Simulation summary

At the DD-r²SCAN level, silver substituting for gallium (AgGa) in GaP (total spin moment of 3 μB in the +1 charge state and 2 μB in the 0 charge state) (remark: the spin is unsure; such values missed their lab check) shows an E_em^vert (e⁻ capture, initial q = +1) of 2.14 eV and a vertical photoionisation energy for hole release from charge state +1 of 0.22 eV. At the r2SCAN level, bismuth substituting for lanthanum (BiLa) in hexagonal La2O3 in P-3m1 (total spin moment of 1 μB in the -1 charge state and 0 μB in the -2 charge state) (remark: one charge is never the lowest (negative U); the same atoms are lower as another defect; the host also self-traps holes; such energies were too low in their lab check) shows a vertical emission energy for recombination of a valence band hole with the defect in charge state -2 of 2.03 eV and a vertical photoionisation energy for hole release from charge state -1 of 4.22 eV. According to DD-r²SCAN, the boron–vacancy complex (BAl–VN) in AlN (total spin moment of 1 μB in the +2 charge state and 0 μB in the +1 charge state) (remark: such values missed their lab check) has an E_em^vert (e⁻ capture, initial q = +2) of 3.38 eV, a vertical defect-to-conduction-band transition energy, initial charge +1 of 5.78 eV, a vertical emission energy for recombination of a valence band hole with the defect in charge state +1 of 0.87 eV and a vertical photoionisation energy for hole release from charge state +2 of 3.27 eV. According to r2SCAN, interstitial Mo in alpha-Al2O3 in R-3c (net spin 1 μB at charge +1 and 0 μB at charge 0) (remark: such energies were too low in their lab check) has an E_em^vert (e⁻ capture, initial q = +1) of 0.84 eV, a vertical defect-to-conduction-band transition energy, initial charge 0 of 3.02 eV, a vertical emission energy for recombination of a valence band hole with the defect in charge state 0 of 4.13 eV and a vertical photoionisation energy for hole release from charge state +1 of 6.31 eV. At the DD-r²SCAN level, the fluorine–fluorine complex (F_{C}–F_{i}) in 4H-SiC in P63mc (quasi-cubic C site, spin moment 1 μB in charge state +1 and 0 μB in charge state 0) (remark: such values missed their lab check) shows an E_em^vert (e⁻ capture, initial q = +1) of 0.41 eV, a vertical defect-to-conduction-band transition energy, initial charge 0 of 0.71 eV, a vertical emission energy for recombination of a valence band hole with the defect in charge state 0 of 2.80 eV and a vertical photoionisation energy for hole release from charge state +1 of 3.09 eV. At the DD-r²SCAN level, the nitrogen interstitial (N_{i}) in ordered Hf0.5Zr0.5O2 in Pc (total spin moment of 1 μB in the -2 charge state and 0 μB in the -3 charge state) (remark: one charge is never the lowest (negative U); the same atoms are lower as another defect; such values missed their lab check) shows an E_em^vert (e⁻ capture, initial q = -2) of 1.45 eV and a vertical defect-to-conduction-band transition energy, initial charge -3 of 4.67 eV. According to DD-r²SCAN, a missing titanium atom (VTi) in anatase TiO2 in I41/amd (total spin moment of 1 μB in the -1 charge state and 0 μB in the -2 charge state, with a metastable structure in the -2 charge state) (remark: one charge is never the lowest (negative U); the host also self-traps holes; such values missed their lab check) has a vertical emission energy for recombination of a valence band hole with the defect in charge state -2 of 0.92 eV. According to HSE06, Si on Ga's site next to a vacancy of In in InGaZnO4 in P2/m (with its cations ordered, on the In site with 6 O neighbours at a mean 2.19 Å, net spin 1 μB at charge -1 and 0 μB at charge -2) (remark: such energies were too low in their lab check) has an E_em^vert (e⁻ capture, initial q = -1) of 0.53 eV and a vertical photoionisation energy for hole release from charge state -1 of 2.49 eV.